Simulation summary

ordered MoS0.5Se1.5 (P2/m), free-standing 2D crystal, layer count 3 | HSE06@PBE (remark: doubtful) | ionization energy 5.0 eV
Zr2N (P42/mnm), substitutional C on the N site, substituted fraction x = 1/8 | LDA | density of states within about 0.4 eV of the Fermi level 0.554 states/eV per atom
ordered SnS1.5Se0.5 (Cm), free-standing 2D crystal, 1-layer | PBE+D3(BJ) | calculated smallest direct gap 1.144 eV
Ta2NbIr (Fm-3m) | r2SCAN | volume 17 Å³/atom
Ti3VSi8 (C222), substitutional Ta on the Ti site (site 2 of 2), substituted fraction x = 1/6 | PET-OMAD-S (machine-learned potential) | substitution energy 0.3 eV
KAu4Sn2 (I4/mcm), neutral Sn monovacancy, 28-atom host supercell | PBE | mean outward shift of the defect site's first shell of neighbours -0.049 Å | largest shift of a host atom 0.256 Å
ordered Cd0.5Zn0.5Cl2 (P2/m), free-standing 2D crystal, layer count 2 | PBE+D3(BJ) | mean distance to the nearest neighbour 2.511 Å | height between the outermost atoms 8.765 Å | mean spacing of the layers 5.889 Å
CoNiSi2 (100) (Pmn21), t_film = 4.7 Å | PET-OMat-S (machine-learned potential) | surface energy 1.9 J/m2
ZnTiO2Cl2, free-standing 2D crystal | PBE (remark: doubtful) | ionization energy 7.5 eV
SnSi2CGe2 (P1) | RPBE | density of states within about 0.4 eV of the Fermi level 0.159 states/eV per atom
In3Ga2AsSb4 (R3m), substitutional Pb on the In site (site 1 of 3), 16.7% Pb substitution | r2SCAN | density of states within about 0.4 eV of the Fermi level 0.166 states/eV per atom
W2MoReS8 (Pmm2) | rev-vdW-DF2 | density of states within about 0.4 eV of the Fermi level 0.245 states/eV per atom